{"compound": "CoCp2 adsorbed on Si0.5Ge0.5(100)-(2×1), with one Cl on each dimer atom", "system": "molecular adsorption, coverage 0.82 nm⁻²", "method": "r2SCAN+rVV10", "remark": "the gap nearly closes, so it's sensitive to the cell and method; one random arrangement of the alloy", "minimum nonbonded H(ads)···Cl(surf) distance [angstrom]": 2.84, "maximum change in Co–C bond length upon adsorption [angstrom]": -0.058, "maximum change in C–C bond length upon adsorption [angstrom]": -0.012}
{"compound": "HNMe2 adsorbed on Si(100)-(2×1), with one Cl on each dimer atom", "system": "molecular adsorption, coverage 0.85 nm⁻²", "method": "r2SCAN+rVV10", "minimum nonbonded H(ads)···Cl(surf) distance [angstrom]": 2.98}
{"compound": "SiMe4 adsorbed on chlorinated monoclinic HfO2(-111), with 2.3 terminal Cl and 6.9 bridging Cl per nm²", "system": "coverage 0.76 per nm², intact", "method": "r2SCAN+rVV10", "minimum nonbonded H(ads)···Cl(surf) distance [angstrom]": 2.92}